DFT results

Task: estimate the DFT-PBEsol result for the band of the C-H stretch of CH2 bonded to two C (mixed with the symmetric C-H stretch of CH2 bonded to two C; one mode per cell) at the reacting site after the step O-H* + Ir(MeCp)(chd) → O-Ir(chd)* + MeCpH (chd = 1,3-cyclohexadiene) on OH-terminated α-cristobalite SiO₂(101) with 4.9 single Si-OH groups per nm² (simulation cell of 1.6 nm²) (remark: not checked against measurements; the product may have lower forms).
Answer: absolute IR intensity A per cell (E-field perpendicular to the surface) 2.1 km/mol